DFT results

## Mg1 Te3 Zn2 (space group Cc, No. 9), (101) slab
DFT (r2SCAN) results
surface energy γ: 0.33 J/m2

## In2 O5 Sn1 (space group C2/c, No. 15), (31-4) slab
DFT (r2SCAN) results
surface energy γ: 1.23 J/m2

## Ac3 B6 C3 Co2 Ni4 (space group I4/mmm, No. 139), (112) slab, no spin
DFT-PBEsol results
surface energy γ: 1.47 J/m2

## Nb5 Os2 W1 (space group P3<sub>1</sub>21, No. 152), (12-32) slab
DFT (r2SCAN) results
surface energy γ: 3.07 J/m2

## Ba1 Ga6 Pd1 (space group P4/mmm, No. 123), (100) slab
r2SCAN+rVV10 results
surface energy γ: 1.04 J/m2

## LuRhO3 (space group Pnma), (010) surface
DFT (r2SCAN) results
remark: may be polar
surface energy γ: 2.14 J/m2

## Al1 Ba1 La1 O4 (space group P2<sub>1</sub>2<sub>1</sub>2<sub>1</sub>, No. 19), (012) slab
DFT (r2SCAN) results
surface energy γ: 1.15 J/m2

## LaCo2Al3 (space group Cmcm), (110) surface
DFT (r2SCAN) results
surface energy γ: 1.52 J/m2

## MgCdTe2 (space group P-4m2), (210) surface
DFT (r2SCAN) results
surface energy γ: 0.42 J/m2

## Ba1 Li1 Pd1 (space group Pnma, No. 62), (102) slab
DFT (r2SCAN) results
surface energy γ: 0.53 J/m2

## Mg32TeSe25S6 (space group P-6m2), (10-10) surface
DFT (r2SCAN) results
surface energy γ: 0.67 J/m2

## As1 N50 Ta29 (space group Cm, No. 8), (010) slab
DFT (r2SCAN) results
surface energy γ: 1.20 J/m2

## BaCa2Zn3Te2O12 (space group I41/acd), (101) surface
DFT (r2SCAN) results
surface energy γ: 1.09 J/m2

## ZnGa2TeS3 (space group P1), (100) surface
DFT (r2SCAN) results
surface energy γ: 0.48 J/m2

## Ge1 S2 (space group P3<sub>2</sub>21, No. 154), (10-11) slab
r2SCAN+rVV10 results
surface energy γ: 0.34 J/m2

## CaB2O4 (space group I-4), (110) surface
DFT (r2SCAN) results
surface energy γ: 0.81 J/m2